1. MnTiO3 [C2/m]: r²SCAN+U mean Bader basin volume (Mn) 11.2 Å³, mean Bader basin volume (Ti) 7.4 Å³, mean Bader basin volume (O) 13.4 Å³
2. Y4Pd3Ag [Pmm2]: r2SCAN mean Bader basin volume (Y) 16.6 Å³, mean Bader basin volume (Pd) 29.2 Å³, mean Bader basin volume (Ag) 28.9 Å³
3. NbPd4Al5 [P4/mmm]: r2SCAN mean Bader basin volume (Nb) 18.9 Å³, mean Bader basin volume (Pd) 21.8 Å³, mean Bader basin volume (Al) 8.1 Å³
4. La4Rh12B3As [Im-3m]: r2SCAN mean Bader basin volume (La) 18.9 Å³, mean Bader basin volume (Rh) 18.2 Å³, mean Bader basin volume (B) 6.8 Å³, mean Bader basin volume (As) 14.1 Å³
5. Y2Zn2Sn [Cmmm]: r2SCAN mean Bader basin volume (Y) 17.2 Å³, mean Bader basin volume (Zn) 21.4 Å³, mean Bader basin volume (Sn) 34.6 Å³
6. Ce2CdN2Se2 [P42/nmc]: r2SCAN mean Bader basin volume (Ce) 18.0 Å³, mean Bader basin volume (Cd) 21.3 Å³, mean Bader basin volume (N) 12.6 Å³, mean Bader basin volume (Se) 31.9 Å³
7. C5H3ClCuNS [P21/c]: r²SCAN+rVV10 mean Bader basin volume (Cu) 13.4 Å³, mean Bader basin volume (C) 9.8 Å³, mean Bader basin volume (N) 12.7 Å³, mean Bader basin volume (H) 5.6 Å³, mean Bader basin volume (S) 21.3 Å³, mean Bader basin volume (Cl) 28.6 Å³
8. Ag2AuGa2 [C2/c]: r2SCAN mean Bader basin volume (Ag) 18.1 Å³, mean Bader basin volume (Au) 22.1 Å³, mean Bader basin volume (Ga) 14.9 Å³
9. GaPSe4 [C2221]: r²SCAN+rVV10 mean Bader basin volume (Ga) 14.7 Å³, mean Bader basin volume (P) 15.2 Å³, mean Bader basin volume (Se) 30.9 Å³
10. C6H12Cl2HgN4O3 [P-1]: r²SCAN+rVV10 mean Bader basin volume (Hg) 21.1 Å³, mean Bader basin volume (C) 6.3 Å³, mean Bader basin volume (O) 16.2 Å³, mean Bader basin volume (N) 14.5 Å³, mean Bader basin volume (H) 4.4 Å³, mean Bader basin volume (Cl) 32.5 Å³
11. ordered Ta0.5Nb0.5Mo [P4/mmm]: r2SCAN mean Bader basin volume (Ta) 15.8 Å³, mean Bader basin volume (Nb) 14.8 Å³, mean Bader basin volume (Mo) 18.0 Å³
12. L21 TiMnCo2: r2SCAN mean Bader basin volume (Ti) 9.4 Å³, mean Bader basin volume (Mn) 11.8 Å³, mean Bader basin volume (Co) 14.4 Å³
13. V2(SO4)3 [C2/c]: r²SCAN+U mean Bader basin volume (V) 8.2 Å³, mean Bader basin volume (S) 3.5 Å³, mean Bader basin volume (O) 14.3 Å³
14. TlFe(CO3)2 [R-3]: r²SCAN+U mean Bader basin volume (Tl) 30.1 Å³, mean Bader basin volume (Fe) 7.6 Å³, mean Bader basin volume (C) 3.2 Å³, mean Bader basin volume (O) 14.2 Å³
15. Y2Rh3CuGe4 [P-4m2]: r2SCAN mean Bader basin volume (Y) 15.6 Å³, mean Bader basin volume (Rh) 20.5 Å³, mean Bader basin volume (Cu) 14.5 Å³, mean Bader basin volume (Ge) 16.9 Å³
16. Y7BCl12 [R-3]: r²SCAN+rVV10 mean Bader basin volume (Y) 15.6 Å³, mean Bader basin volume (B) 24.9 Å³, mean Bader basin volume (Cl) 30.6 Å³
17. Hf6PtAs2 [P-62m]: r2SCAN mean Bader basin volume (Hf) 16.8 Å³, mean Bader basin volume (Pt) 25.6 Å³, mean Bader basin volume (As) 24.4 Å³
18. Ba2IrPdGa6 [R-3m]: r2SCAN mean Bader basin volume (Ba) 27.9 Å³, mean Bader basin volume (Ir) 25.3 Å³, mean Bader basin volume (Pd) 24.4 Å³, mean Bader basin volume (Ga) 19.7 Å³
19. Y8InS4 [I4/m]: r²SCAN+rVV10 mean Bader basin volume (Y) 22.2 Å³, mean Bader basin volume (In) 46.2 Å³, mean Bader basin volume (S) 26.0 Å³
20. Ca2Zn6Si3 [P-62m]: r2SCAN mean Bader basin volume (Ca) 13.9 Å³, mean Bader basin volume (Zn) 16.7 Å³, mean Bader basin volume (Si) 23.2 Å³
21. NaLiCe2S4 [Imma]: r2SCAN mean Bader basin volume (Na) 9.4 Å³, mean Bader basin volume (Li) 4.5 Å³, mean Bader basin volume (Ce) 20.1 Å³, mean Bader basin volume (S) 34.7 Å³
22. Y2AuAl [P4/mmm]: r2SCAN mean Bader basin volume (Y) 16.7 Å³, mean Bader basin volume (Au) 31.9 Å³, mean Bader basin volume (Al) 29.0 Å³
23. Ti4TaNi5Sn5 [R3m]: r2SCAN mean Bader basin volume (Ti) 11.3 Å³, mean Bader basin volume (Ta) 16.2 Å³, mean Bader basin volume (Ni) 16.7 Å³, mean Bader basin volume (Sn) 22.8 Å³
24. BaScGe [P4/nmm]: r2SCAN mean Bader basin volume (Ba) 33.1 Å³, mean Bader basin volume (Sc) 13.8 Å³, mean Bader basin volume (Ge) 42.2 Å³
25. Cu2PdSi [Cmcm]: r2SCAN mean Bader basin volume (Cu) 11.5 Å³, mean Bader basin volume (Pd) 16.2 Å³, mean Bader basin volume (Si) 11.7 Å³
26. LaZnGeF [P4/nmm]: r2SCAN mean Bader basin volume (La) 20.5 Å³, mean Bader basin volume (Zn) 15.1 Å³, mean Bader basin volume (Ge) 25.0 Å³, mean Bader basin volume (F) 12.9 Å³
27. Li3Cr2(PO4)2F2 [P-1]: r²SCAN+U mean Bader basin volume (Li) 3.0 Å³, mean Bader basin volume (Cr) 8.9 Å³, mean Bader basin volume (P) 2.8 Å³, mean Bader basin volume (O) 15.3 Å³, mean Bader basin volume (F) 12.9 Å³
28. C8H6Cl3NO [Pc]: r²SCAN+rVV10 mean Bader basin volume (C) 8.8 Å³, mean Bader basin volume (H) 5.2 Å³, mean Bader basin volume (O) 17.7 Å³, mean Bader basin volume (N) 14.1 Å³, mean Bader basin volume (Cl) 28.0 Å³
29. Ag3NpI2Br6 [C2/m]: r²SCAN+U mean Bader basin volume (Ag) 20.2 Å³, mean Bader basin volume (Np) 19.7 Å³, mean Bader basin volume (I) 42.5 Å³, mean Bader basin volume (Br) 35.9 Å³
30. C8H14O4 [P1]: r²SCAN+rVV10 mean Bader basin volume (C) 7.3 Å³, mean Bader basin volume (H) 5.7 Å³, mean Bader basin volume (O) 16.2 Å³
31. TlZnGaCl4 [P21/m]: r²SCAN+rVV10 mean Bader basin volume (Tl) 30.9 Å³, mean Bader basin volume (Zn) 11.8 Å³, mean Bader basin volume (Ga) 24.9 Å³, mean Bader basin volume (Cl) 29.7 Å³
32. Rb2SiOS2 [C2/m]: r²SCAN+rVV10 mean Bader basin volume (Rb) 28.9 Å³, mean Bader basin volume (Si) 4.5 Å³, mean Bader basin volume (O) 20.0 Å³, mean Bader basin volume (S) 38.2 Å³